With PBEsol, we obtain for monoclinic Cs₂Na₂Mg₃CdSb₄ [#8] an electron effective mass of 0.18 m₀. Calculations on the (110) surface of ScZrPtPd [F-43m] (9.3 Å film) with PBEsol yield a DOS within ~0.2 eV of EF of 0.953 states/eV per atom. Calculations on monoclinic ordered Cd₀.₇₅Zn₀.₂₅S [#9] with HSE06 yield a theoretical maximum gap around the Fermi energy of 2.277 eV and a theoretical HOMO-LUMO gap of 2.277 eV. With PBEsol, we obtain for a substitutional Se impurity at the I site (Se_I) (6-fold site) in orthorhombic AgHgSI [#51] (site fraction 1/8) a net spin magnetic moment per cell of 0.997 μB and a largest atomic spin magnetic moment of 0.227 μB. Calculations on the (0001) hexagonal TbH₃O₃ surface [#176] (d_slab = 7.0 Å) with PBEsol yield a magnetic moment of 0.86 μB/atom. With optPBE-vdW, we obtain for the (001) surface of YNi2Zn4 [P42/mnm] (4.0 Å film) a DOS within ~0.2 eV of EF of 0.625 states/eV per atom. Calculations on orthorhombic EuI₂ [#62] with HSE06 yield a magnetic moment of 2.33 μB/atom. With r²SCAN, we obtain for a neutral Mg vacancy (V_Mg) in tetragonal MgYSn₂ [#139] (36-atom supercell) a DOS within ~0.4 eV of EF of 0.454 states/eV per atom. With PBEsol, we obtain for the (100) tetragonal WFeIr₂ surface [#139] (d_slab = 7.7 Å) a nearest-neighbor distance averaged over all atoms of 2.561 Å, a z_max − z_min of the slab's atomic positions of 5.615 Å and a minimum interatomic distance of 2.532 Å. Calculations on rhombohedral MgPt₃O₈ [#166] with MACE-MPA-0+D3(BJ) (machine-learned potential) yield a compression modulus of 86 GPa. With AM05, we obtain for the (11-20) surface of MgCd3S2Se2 [R3m] (4.2 Å film) an EA of 3.29 eV. With BEEF-vdW, we obtain for TiMnSb [Pnma] (remark: doubtful) a theoretical bandgap energy of 0.00 eV. Calculations on a freestanding sheet of triclinic ZnBi₂F₁₂ [#2] (number of layers: 1) with HSE06+D3(BJ) yield an EA of 7.58 eV. Calculations on tetragonal TiAu₂ [#139] with WC yield a DOS within ~0.4 eV of EF of 0.692 states/eV per atom, a spin polarization near the Fermi level of 24.81 % and a largest atomic spin magnetic moment of 0.255 μB. Calculations on the (100) matlockite-type BaFI surface [#129] (d_slab = 6.9 Å) with r²SCAN yield an EA of 1.10 eV. With TASK, we obtain for the (101) tetragonal Rb₂TcCl₂Br₄ surface [#139] (d_slab = 17.5 Å) a DOS within ~0.2 eV of EF of 1.522 states/eV per atom. With HSE06, we obtain for Ta substituting for Ba in trigonal BaSi2 [P-3m1] (1 in 9) a substitution energy of 3.16 eV. Calculations on orthorhombic BaCaSi [#62] with HISS+SOC yield a theoretical smallest direct gap of 0.833 eV. Calculations on monoclinic ordered Ge₀.₃₇₅Sn₀.₃₇₅Si₀.₂₅ [#8] with HSE06 yield a theoretical bandgap energy of 0.64 eV. Calculations on KLi2F3 [I4/mmm] with PBEsol (remark: doubtful: the cell is unstable against strain in DFT) yield a c11 of 50.72 GPa, a c12 of 102.9 GPa, a c13 of 14.39 GPa, a c33 of 87.75 GPa and a c44 of 17.58 GPa. Calculations on hexagonal TiNiGe [#189] with LDA (remark: doubtful: it includes the strain energy of another functional's geometry) yield a ΔEf of -0.72 eV per atom. Calculations on the (112̄0) hexagonal TaWC₂ surface [#187] (d_slab = 5.9 Å) with HSEsol yield a DOS within ~0.2 eV of EF of 0.459 states/eV per atom. With HSE06+D3(BJ), we obtain for a freestanding sheet of monoclinic USeO₅ [#11] (number of layers: 1) an ionization potential of 8.35 eV. Calculations on HfV3Bi2 [Cmcm] with PET-OMat-S (machine-learned potential) (remark: doubtful: the cell and its end members may not have kept one structure) yield an alloy formation enthalpy from the I4/mmm parent compounds V₂Bi and Hf₂Bi of -6.167 meV per atom.